DFT results

[TASK] BaGaSnSb3 (P2_1/m): near-Fermi-level density of states (DOS, window half-width ≈ 0.4 eV) = 0.150 states/eV per atom
[PET-MAD-S 1.6 (machine-learned potential)] Y7Ga3N2 (P2/m), In substituting for Ga (12-fold site), 1 in 6: ΔE_sub = -0.30 eV